{"compound": "polar orthorhombic (Pca21) ZrO2 with Sr on 3.12% of the cation sites and compensating vacancies on 1.56% of the O sites", "system": "(001) film at -2% biaxial strain, one quasi-random Zr31SrO63 cell, uniform polarization reversal with the polar and spacer layers swapping roles", "method": "GGA-PBEsol", "remark": "not checked against measurements", "polarization reversal barrier [meV per formula unit]": 48.4, "E_reversed − E_initial (dopants fixed in place) [meV per formula unit]": 26.4, "½ΔP on switching, c-axis component [μC/cm2]": 55.4}
{"compound": "amorphous InZnO_x (In/Zn = 1/1)", "system": "O atom (bonded to 3 In and 1 Zn; 3.04 Å from the defect) at an O vacancy holding two H (charge 0; as two H on metals; the missing O was bonded to 2 In and 1 Zn; nearest metals Zn at 1.9 Å, In at 2.0 Å, In at 2.1 Å, In at 3.1 Å and In at 3.4 Å)", "method": "r²SCAN", "remark": "such values missed their lab check; a learned potential made the glass; includes a lasting rearrangement of the glass; the sign means little, as η is near 1", "oxygen-17 quadrupolar coupling C_Q [MHz]": 1.77, "electric field gradient asymmetry parameter": 1}
{"compound": "clean (100) surface of TiN", "system": "methoxytrimethylsilane adsorbed, in-plane cell area 1.16 nm²", "method": "transition-state theory on optB88-vdW//r2SCAN+rVV10", "remark": "not checked against measurements", "Arrhenius activation energy of molecular desorption at 250 °C [eV]": 0.89, "decadic logarithm of the molecular desorption rate constant in s⁻¹ at 150 °C": 7.9, "decadic logarithm of the molecular desorption rate constant in s⁻¹ at 250 °C": 10.0, "decadic logarithm of the molecular desorption rate constant in s⁻¹ at 350 °C": 11.3, "decadic logarithm of the molecular desorption rate constant in s⁻¹ at 450 °C": 12.3}
{"compound": "La7Ir3", "space_group": "P63mc", "method": "r²SCAN", "unit cell dimension a [Å]": 10.158, "c-axis lattice parameter [Å]": 6.621, "experiment": "a = 10.235, c = 6.473 Å (D10_2)"}
{"compound": "gaseous Rh(SiH3)(CO)3", "system": "name: tricarbonyl(silyl)rhodium", "method": "ωB97M-V//ωB97X-D3(BJ)", "energy of the optimised cation relative to the vertically ionised molecule [eV]": -0.46, "anion relaxation energy (E_relaxed − E_neutral geometry) [eV]": -0.31}
{"compound": "InGaZnO₄", "space_group": "P2/m, monoclinic", "system": "missing Zn atom adjacent to a missing Zn atom, Ga and Zn ordered in rows, charge -1, spin 1/2, about C1 symmetry, nucleus: In with 6 O at 2.08 to 2.27 Å, 4.67 Å from the atom with the most spin", "method": "DD-PBE0 on HSE06 geometries", "remark": "the isotropic part lacks core polarization", "¹¹⁵In isotropic hyperfine constant [MHz]": -1.05, "¹¹⁵In anisotropic HF coupling A_aniso (A∥ = A_iso + 2A_aniso) [MHz]": 0.54}
{"compound": "O vacancy near where Al₂O₃ meets the (0001) face of 4H-SiC", "system": "5.3 Å into the amorphous Al2O3 from interface 2, the C face, (000-1), of 4H-SiC against Al2O3, at a site bonded to 3 Al, Fermi level at the VBM of 4H-SiC, against O2 molecules", "method": "HISS", "remark": "one site in one model; not checked against measurements", "formation energy (q = +1) [eV]": 4.87}
{"compound": "gas-phase reaction TaF4(NMe2) → TaHF4 + MeN=CH2", "method": "transition-state theory on ωB97M-V//PBE0-D3(BJ)", "remark": "not checked against measurements; the saddle lies below the separated products", "log10 of the HPL rate constant k∞ in s⁻¹ at 200 °C": -7.6, "log10 of the HPL rate constant k∞ in s⁻¹ at 300 °C": -4.0, "log10 of the HPL rate constant k∞ in s⁻¹ at 400 °C": -1.4}
{"compound": "Al3Ti", "space_group": "I4/mmm", "system": "free-standing 0.79 nm thick (101) film, D022 structure, 9 atomic layers, both faces Al-terminated and cut 0.87 Å above the next Al layer", "method": "PBEsol on rescaled r2SCAN geometries", "N(EF) [states/(eV atom)]": 0.417}
{"compound": "slab model of the orthorhombic Pca21 Hf₀.₅Zr₀.₅O₂ (100) surface (free-standing, 6 cation layers)", "system": "polar axis: c, ordering: alternate Hf and Zr planes, adsorbate loading per face: 3 H₂O per 26 Å²", "method": "PBEsol on r2SCAN+rVV10 geometries", "remark": "not checked against measurements", "energy with respect to the bulk monoclinic (P21/c) phase and isolated H₂O at 0 K [meV per cation]": -96.9, "E(parent bulk) − E(monoclinic P21/c bulk) [meV per cation]": 55.2}
{"compound": "the second transition state in the aqueous cleavage of the Si-N bond of SiF3-N(SiH3)2 (a cluster model of silicon nitride) by water (helped by NH3)", "system": "3 further explicit waters, etchant at 1 mol/L, associative path; at this point: 2 H transfers", "method": "B3LYP-D4/C-PCM", "silicon–nitrogen separation along the bond to the leaving group [Å]": 1.739, "magnitude of the imaginary frequency ν‡ [cm-1]": 498}
{"compound": "amorphous In-Ga oxide (In:Ga = 3:1)", "system": "O atom (bonded to 4 In; 3.09 Å from the defect) at an O vacancy holding two H (charge 0; as two H on metals; the missing O was bonded to 3 In; nearest metals In at 1.9 Å, In at 2.1 Å, In at 2.1 Å, In at 3.7 Å and In at 3.7 Å)", "method": "HSE06 on r2SCAN geometries", "remark": "such values missed their lab check; a learned potential made the glass", "oxygen-17 quadrupolar coupling C_Q [MHz]": -1.66}
{"compound": "β-Ga2O3 (C2/m) with S on 5.56% of the O sites (3.2×10²¹ cm⁻³)", "system": "periodic array of neutral dopants, site beside 3 Ga (1 of them tetrahedral), at the undoped r2SCAN lattice, no spin-orbit coupling", "method": "HSE06 on r2SCAN geometries", "remark": "not checked against measurements", "doping-induced conduction band edge shift (aligned at the host cores) [eV]": 0.254, "conduction-band-edge spectral weight after doping [%]": 94, "sulfur character of the conduction band edge [%]": 3.0}
{"compound": "gaseous Mo(CO)4(PMe3)", "system": "name: tetracarbonyl(trimethylphosphine)molybdenum", "method": "ωB97M-V//ωB97X-D3(BJ)", "rms radius of the added electron's orbital at the anion equilibrium geometry [Å]": 2.2}
{"compound": "single Ru adatom on the Cu(111) surface whose outermost layer is one-quarter Pb", "method": "transition-state theory on PBEsol with r2SCAN+rVV10's prefactor", "remark": "not checked against measurements; the adatom is metastable, as it's lower once it enters or rearranges the surface; functionals disagree on its spin; the added element's arrangement is assumed", "site-to-site jump frequency per path along the easiest direction at 25 °C [s⁻¹]": 0.0035, "site-to-site jump frequency per path along the easiest direction at 100 °C [s⁻¹]": 3.4, "site-to-site jump frequency per path along the easiest direction at 250 °C [s⁻¹]": 8800, "site-to-site jump frequency per path along the easiest direction at 400 °C [s⁻¹]": 690000}
{"compound": "a free-standing (110) film of 6 cation layers cut from tetragonal (P42/nmc) HfO2", "system": "indexed on a 3.6 × 3.6 × 5.2 Å cell, with 1 H2O taken up on each face per 26 Å² cell", "method": "HSE06 on r2SCAN+rVV10 geometries", "remark": "not checked against measurements; it may have no barrier to the lower form; sensitive to the arrangement of H; only metastable; the k-mesh can miss a band edge", "ionisation energy on the higher-vacuum-level side [eV]": 7.61, "depth of the valence band maximum below the lower of the two surface vacuum levels [eV]": 7.57, "EA (higher-vacuum-level surface) [eV]": 1.90, "electron affinity (EA) on the lower-vacuum-level side [eV]": 1.86, "calculated energy band gap (counting any surface states) [eV]": 5.71}